DFT results

Task: estimate the r2SCAN+rVV10 result for the W/o-Hf<sub>0.5</sub>Zr<sub>0.5</sub>O<sub>2</sub>/W stack in short circuit ((001)-oriented Pca2_1 film, (110)-oriented metal) (8 cation planes thick, ordered alloy, at +1% biaxial strain, bcc W strained to fit the film, abrupt single-domain model, polarization counted from cubic fluorite, at the interface that the polarization points toward) (remark: not checked against measurements).
Answer: number of contacts per unit area between film O and electrode W atoms 8.7 per nm², min. contact length (film O to electrode W) 2.02 angstrom, mean interfacial bond length between film O and electrode W 2.09 angstrom, number of contacts per unit area between film Zr and electrode W atoms 14.8 per nm², min. contact length (film Zr to electrode W) 2.82 angstrom and mean interfacial bond length between film Zr and electrode W 3.26 angstrom

Q: What does r2SCAN+rVV10 give for a shorted capacitor of polar (Pca21) Hf0.5Zr0.5O2 (001) on W(110) and under Mo(110) (8 cation planes thick, ordered alloy, bcc W and bcc Mo strained to fit the film, abrupt single-domain model, polarization counted from cubic fluorite, polarized toward the top interface, at the interface that the polarization points away from) (remark: not checked against measurements)?
A: The number of contacts per unit area between film O and electrode W atoms is 18.9 per nm², the min. contact length (film O to electrode W) is 2.07 angstrom, the mean interfacial bond length between film O and electrode W is 2.18 angstrom, the number of contacts per unit area between film Hf and electrode W atoms is 15.1 per nm², the min. contact length (film Hf to electrode W) is 2.93 angstrom and the mean interfacial bond length between film Hf and electrode W is 3.51 angstrom.

Task: estimate the r2SCAN+rVV10 result for a shorted metal-ferroelectric-metal structure of Pca2_1 Hf<sub>0.5</sub>Zr<sub>0.5</sub>O<sub>2</sub>(001) with W-terminated WN(0001) as top and bottom electrodes (8 cation planes thick, ordered alloy, NiAs-type WN strained to fit the film, abrupt single-domain model, polarization counted from cubic fluorite, at the interface that the polarization points toward) (remark: not checked against measurements; the electrode is strained by up to 7.2%).
Answer: number of contacts per unit area between film O and electrode W atoms 7.6 per nm², min. contact length (film O to electrode W) 2.04 angstrom, mean interfacial bond length between film O and electrode W 2.05 angstrom, number of contacts per unit area between film Zr and electrode W atoms 18.9 per nm², min. contact length (film Zr to electrode W) 2.88 angstrom and mean interfacial bond length between film Zr and electrode W 3.41 angstrom

Q: What does r2SCAN+rVV10 give for a shorted MIM capacitor with W(110) electrodes and a tetragonal (P42/nmc) ZrO<sub>2</sub>(100) dielectric (8 cation planes thick, clamped to the polar phase's lattice, pseudocubic indices, fourfold axis in the plane along the polar phase's long axis, bcc W strained to fit the film, abrupt single-domain model, at the wider of its two interfaces) (remark: not checked against measurements)?
A: The number of contacts per unit area between film O and electrode W atoms is 16.3 per nm², the min. contact length (film O to electrode W) is 2.07 angstrom, the mean interfacial bond length between film O and electrode W is 2.16 angstrom, the number of contacts per unit area between film Zr and electrode W atoms is 30.0 per nm², the min. contact length (film Zr to electrode W) is 2.89 angstrom and the mean interfacial bond length between film Zr and electrode W is 3.37 angstrom.

Q: What does r2SCAN+rVV10 give for a shorted metal-ferroelectric-metal structure of Pca2_1 HfO<sub>2</sub>(111) with W-terminated WN(0001) as top and bottom electrodes (6 cation planes thick, NiAs-type WN strained to fit the film, abrupt single-domain model, polarization counted from cubic fluorite, at the interface that the polarization points away from) (remark: not checked against measurements; the electrode is strained by up to 5.0%)?
A: The number of contacts per unit area between film O and electrode W atoms is 15.6 per nm², the min. contact length (film O to electrode W) is 1.99 angstrom, the mean interfacial bond length between film O and electrode W is 2.21 angstrom, the number of contacts per unit area between film Hf and electrode W atoms is 33.4 per nm², the min. contact length (film Hf to electrode W) is 3.00 angstrom and the mean interfacial bond length between film Hf and electrode W is 3.41 angstrom.

Task: estimate the r2SCAN+rVV10 result for a shorted capacitor of polar (Pca21) Hf0.5Zr0.5O2 (001) on Ti-ended TiN(111) and under W(110) (8 cation planes thick, ordered alloy, rock-salt TiN and bcc W strained to fit the film, abrupt single-domain model, polarization counted from cubic fluorite, polarized toward the top interface, at the interface that the polarization points toward) (remark: not checked against measurements).
Answer: number of contacts per unit area between film O and electrode W atoms 8.8 per nm², min. contact length (film O to electrode W) 2.03 angstrom, mean interfacial bond length between film O and electrode W 2.10 angstrom, number of contacts per unit area between film Zr and electrode W atoms 15.1 per nm², min. contact length (film Zr to electrode W) 2.80 angstrom and mean interfacial bond length between film Zr and electrode W 3.25 angstrom